Compound  Case  Functional  Remark  Result
bare wurtzite ZnO(10-10)  etch step F2(g) → 2 F (each on 2 Zn) (F2 breaking its F-F bond), 1.34 nm² cell  rev-vdW-DF2//r²SCAN+rVV10  not checked against measurements  energy change on forming the product from the separated reactants -3.84 eV
anatase (titania)  Al_Ti center, total magnetic moment 1 μB for q = 0 and 0 μB for q = -1  DD-r²SCAN  the same atoms are lower as another defect; the host itself traps this carrier about as well  acceptor ionization energy (0/-1) 0.98 eV; (0/-1) CTL below the CBM 2.99 eV